- tetragonal CuGaS2(110) with a γ-KNO3(11-20) overlayer: r2SCAN+rVV10 work of separation 0.375 J/m², shortest distance across 2.05 Å, interface dipole -1.66 eV
- F-43m InSb(110) on P42/mnm TiO2(110): r2SCAN+rVV10 with HSE06 band edges valence offset (film less substrate) 2.98 eV, conduction offset (film less substrate) -0.310 eV
- hexagonal CdIn3 (P6_3/mmc, #194): r2SCAN meta-GGA net magnetic moment 0.00 μB per atom
- 2D heterostructure PtSeS/Cu2WS4: r2SCAN+rVV10 with HSE06 band edges (remark: this method failed a lab check: barrier for holes) hole barrier from the lower sheet into the upper 0.305 eV
- orthorhombic NiSi(001)/grossite CaAl4O7(110) contact: r2SCAN+rVV10 with HSE06 band edges (remark: this method failed a lab check: a barrier's change between two metals on one substrate) electron barrier 1.54 eV, hole barrier 4.34 eV
- tetragonal TbCr2Si2C(113) slab (P4/mmm, #123): r2SCAN meta-GGA work function 4.27 eV
- tetragonal AlInAs2(001) [zincblende (100)] with a tetragonal TiAlN2(001) [rock salt (100)] overlayer: r2SCAN+rVV10 (remark: this method failed a lab check: work of separation) work of separation 1.48 J/m²
- Ti3Cd/amorphous SiO2 interface: r2SCAN meta-GGA (remark: a learned potential made the glass) effective work function 3.79 eV, work function of the parted electrode 3.71 eV, unrelaxed work of separation 1.46 J/m²